PET-OMat-S (machine-learned potential) predicts that Ag$_3$CuZn$_{12}$ in P4/mmm has a stiffness matrix element C44 of 20.55 GPa and a ν$_{VRH}$ of 0.425.